Crystal  Symmetry  Method  Theoretical smallest direct gap [eV]
GaPSe$_4$  P-42c, no. 112  TPSSh  2.666
Sc$_2$GeS$_4$  C2/m, no. 12  DFT-LDA  0.874